Calculated properties

With r2SCAN+rVV10, we obtain for C$_{18}$H$_{19}$BrO$_{2}$ (P2$_{1}$, #4) an electron mass (along a) of 1.9 m_e and an electron mass (along b) of 8.1 m_e.
With r²SCAN, we obtain for Rb$_{2}$TiCl$_{2}$F$_{4}$ (C2/m, #12) an electron mass (at 3° from a) of 14 m_e.
Calculations on Sr$_{6}$Te$_{5}$Se (C2/m, #12) with r2SCAN+rVV10 yield an electron mass (at 2° from [10−1]) of 0.36 m_e and an electron mass (across that direction) of 0.37 m_e.
With r2SCAN+rVV10, we obtain for RhIrBr$_{6}$ (C2, #5) an electron mass (at 5° from [101]) of 0.86 m_e, an electron mass (along b) of 4.5 m_e and an electron mass (at 5° from [10−1]) of 12 m_e.
Calculations on YMnF$_{5}$ (C2/c, #15) with r2SCAN+U yield an electron mass (along b) of 0.62 m_e, an electron mass (along c) of 0.63 m_e and an electron mass (normal to the bc plane) of 0.70 m_e.
With r2SCAN+rVV10, we obtain for C14H12O8SZn (P2/c) an electron mass (at 8° from the normal to the bc plane) of 5.7 m_e, an electron mass (along b) of 24 m_e and an electron mass (at 8° from c) of 32 m_e.
With r²SCAN, we obtain for Ba4SmRu3O12 (Cm) an electron mass (along b) of 1.4 m_e.
With r2SCAN+rVV10, we obtain for Ba$_{3}$VS$_{5}$ (Pnma, #62) an electron mass (along b) of 12 m_e, an electron mass (along c) of 14 m_e and an electron mass (along a) of 28 m_e.
With r2SCAN+rVV10, we obtain for AgAuBr$_{2}$ (C2/m, #12) an electron mass (at 18° from [10−1]) of 0.33 m_e, an electron mass (along b) of 0.36 m_e and an electron mass (at 32° from [101]) of 2.3 m_e.
With r²SCAN, we obtain for RbHgClF$_{2}$ (P4/mmm, #123) an electron mass (in the ab plane) of 0.35 m_e and an electron mass (along c) of 0.23 m_e.
Calculations on CsMnScS$_{3}$ (Cmcm, #63) with r2SCAN+rVV10 yield an electron mass (along c) of 0.74 m_e and an electron mass (along a) of 1.5 m_e.
With r2SCAN+rVV10, we obtain for AlTa$_{4}$Te$_{6}$Se$_{2}$ (Imm2, #44) an electron mass (along a) of 0.86 m_e, an electron mass (along b) of 1.0 m_e and an electron mass (along c) of 1.3 m_e.